Calculated properties

Task: estimate the harmonic transition-state theory on optB88-vdW//rev-vdW-DF2 result for the reaction Al(CH3)3F* + RuF4* → Al(CH3)2F* + Ru(CH3)F4* on Ru(0001) (remark: the same calculation in rev-vdW-DF2 missed its lab check on barriers; a bond is so stretched that an adsorbate may be little more than its pieces; a pose with a barely broken bond is lower; the path may not begin at the reactant's pose; only an estimate, as no saddle converged; a reactant or product has no intact minimum; further bonds break past the saddle).
Answer: log10(k_f/s⁻¹) at 200 °C, per site at unit coverages -1.6, log10(k_f/s⁻¹) at 300 °C, per site at unit coverages 0.9 and log10(k_f/s⁻¹) at 400 °C, per site at unit coverages 2.6

Q: What does harmonic transition-state theory on optB88-vdW//rev-vdW-DF2 give for the reaction CH3N* → CH3* + N* on Mo(111) (remark: the same calculation in rev-vdW-DF2 missed its lab check on barriers)?
A: The log10 of the forward rate constant in s⁻¹ at 200 °C is 2.5, the log10 of the forward rate constant in s⁻¹ at 300 °C is 4.3, the log10 of the forward rate constant in s⁻¹ at 400 °C is 5.6 and the log10 of the reverse rate coefficient in s⁻¹ per surface site at 300 °C, for unit coverages of the reacting species is -1.9.

Task: estimate the harmonic transition-state theory on r2SCAN+rVV10//rev-vdW-DF2 result for cyclo[C(CHCH)CHCHCHCH]* + O* → cyclo[C(CHCH)CCHCHCH]* + OH* on Rh(211) (remark: the same calculation in rev-vdW-DF2 missed its lab check on barriers; the slab's lower magnetic state isn't used).
Answer: log10(k_f/s⁻¹) at 200 °C, per site at unit coverages 4.3, log10(k_f/s⁻¹) at 300 °C, per site at unit coverages 5.8, log10(k_f/s⁻¹) at 400 °C, per site at unit coverages 6.9 and log10 of the reverse rate coefficient in s⁻¹ per surface site at 300 °C, for unit coverages of the reacting species 1.8